When Zn_Ga substitutional defect at a 90° Shockley partial with Sb core in GaSb in F-43m, no. 216 (Burgers vector 1/6⟨112⟩, line along ⟨110⟩, glide plane (111), core structure: glide set, with the double-period reconstruction, one defect per 17.3 Å of line) is calculated with r2SCAN meta-GGA, the distance from Zn to its nearest atom (in the bulk, charge -1) is 2.62 Å and the Löwdin charge of Zn (in the bulk, charge -1) is 1.17 e.